Computed values

Within r²SCAN, GaNiO3 (space group P6_3/mmc) (biaxially strained by +0.5% in the (11-20) plane) is found to have a total magnetic moment per atom of 0.20 Bohr magnetons per atom.

Within LDA, ScCdS2 (space group R-3m) is found to have an incompressibility of 65 GPa.

Within HSE, Ag2MgGeS4 (space group P-42m) (at the lattice parameters of MgAg2SnS4) is found to have a calculated bandgap energy of 1.66 eV.

HfTi2Ga3 (space group P-3m1) was studied in HSE, where its calculated bandgap energy equals 0.00 eV.